When the (010) face of MgAg2SiSSe3 [Cm, No. 8] (16.2-Å-thick slab) is calculated with PBEsol, the ionization energy is 5.77 eV.

When the (001) face of V2TiO5 (vanadium titanium oxide) [Cmcm, No. 63] (4.9-Å-thick slab) is calculated with HISS (remark: doubtful: this k-mesh is coarse for a metal), the ionization energy is 5.72 eV.

We ran vdW-DF-cx on the (100) face of Zn2NBr [Pna21, No. 33] (6.2-Å-thick slab) and found that its ionization energy is 5.69 eV.

When a nanosheet of ordered MoSe1.6Te0.4 is calculated with r2SCAN+rVV10, the ionization energy is 5.38 eV.